With PET-MAD-S 1.6 (machine-learned potential), we obtain for tetragonal TiY₈ in I4/mmm (remark: without LO-TO splitting) a highest zone-center phonon frequency of 141 cm-1.

Calculations on tetragonal AgAlCuTi in P4mm with EAM (force field) (remark: without LO-TO splitting) yield a highest zone-center phonon frequency of 271 cm-1.

With DFT (PBEsol), we obtain for cubic CaIrP in P2₁3 (remark: without LO-TO splitting) a highest zone-center phonon frequency of 449 cm-1.

With SevenNet-l3i5 (machine-learned potential), we obtain for tetragonal AlBaInTe₄ in P4/nbm (remark: without LO-TO splitting) a highest zone-center phonon frequency of 291 cm-1.